DFT results

DFT-HSE06 predicts that Ca₂CdPBi [Cmc2₁] (uniaxial [100] strain of -2.25%, laterally clamped) has an average distance from each atom to its closest neighbor of 2.848 angstrom, a smallest first-neighbour distance of cadmium of 2.672 angstrom and a longest Cd bond length in the first coordination shell of 2.842 angstrom.

DFT-PBEsol predicts that Lu₂AsTe [P6₃/mmc] (cell parameters taken from Sc₂AsTe) has an average distance from each atom to its closest neighbor of 2.745 angstrom and a mean Lu-site bond distance (CN = 6) of 2.807 angstrom.